Simulation summary

| Formula | Case | Method | Remark | Result |
|---|---|---|---|---|
| free-standing fluorite (Fm-3m) CeO$_{2}$(111) slab with 6 cation layers | 1×2 cell, bare, 2 La and 1 V_O per 102 Å² cell with La substituted for Ce, dopants in the middle layers | one-shot HSE06 on r2SCAN+rVV10 orbitals and geometries | not checked against measurements | solution energy (taking up hexagonal La2O3 and giving off fluorite CeO2) 0.109 eV per La |
| a free-standing (-111) film of 6 cation layers cut from monoclinic (P21/c) HfO2 | 2×1 cell, bare, doped with 2 La for Hf and 1 O vacancy per 87 Å² cell, dopants in the middle layers | LDA on r2SCAN+rVV10 geometries | not checked against measurements | energy of solution of lanthanum from hexagonal La$_{2}$O$_{3}$, forming monoclinic HfO$_{2}$ 1.017 eV per La; magnitude of the change in the vacuum-level step ΔE$_{vac}$ due to doping 0.36 eV |
| a free-standing (-111) film of 6 cation layers cut from monoclinic (P21/c) ZrO2 | with 2 H2O taken up on each face, doped with 2 La for Zr and 1 O vacancy per 44 Å² cell, dopants in the middle layers | one-shot HSE06 on r2SCAN+rVV10 orbitals and geometries | not checked against measurements | energy of solution of lanthanum from hexagonal La$_{2}$O$_{3}$, forming monoclinic ZrO$_{2}$ 0.891 eV per La |
| 6-cation-layer rutile (P42/mnm) TiO$_{2}$(110) slab in vacuum | 2×1, bare, 1 La for Ti and 1 interstitial H per cell (38 Å²), dopants in the cation layer just beneath the outermost one | LDA on r2SCAN+rVV10 geometries | not checked against measurements | solution energy (taking up hexagonal La2O3 and H2O and giving off rutile TiO2) 0.600 eV per La; change in the vacuum level difference across the slab relative to the undoped slab (surface closer to the dopants minus surface farther away) 0.50 eV |